DFT results

compound & space group & case & functional & result \\
\hline
TiNiCa$_{3}$O$_{6}$ & R$\bar{3}$c & - & DFT-PBEsol & lattice parameter a 9.210 Å; length of lattice vector c 10.50 Å; ρ$_{calc}$ 4.170 g/cm^3; average nearest-neighbor distance 2.061 Å; avg. distance from Ni to its 6 NNs 2.139 Å \\
ordered Zr$_{0.2}$Ti$_{0.8}$N & Immm & (001) surface, film thickness 7.6 Å & DFT-PBEsol & electronic DOS in a window of about ±0.2 eV centered on the Fermi energy 0.535 states/eV per atom \\